First-principles data

Bi11NiF36(001) surface [C2]
functional: DFT (PBEsol)
surface energy: 0.3 J/m²